Within r2SCAN, an O atom (bonded to 2 In, 1 Ga and 1 Zn; 2.78 Å from the defect) at an O vacancy holding one H (charge -1; as H on metal; the missing O was bonded to 1 In and 3 Zn; nearest metals In at 1.6 Å, In at 1.8 Å, Zn at 2.0 Å, Zn at 3.6 Å and In at 3.9 Å) in a-InGaZnO4 (cooling rate 270 K/ps) (remark: such values missed their lab check; a learned potential made the glass; metals trap two of the electrons, and in HSE06 such forms are almost never as stable as charge +1; includes a lasting rearrangement of the glass; the sign means little, as η is near 1) is found to have a quadrupole coupling C_Q of ¹⁷O of 3.42 MHz and a field-gradient asymmetry η of 0.99.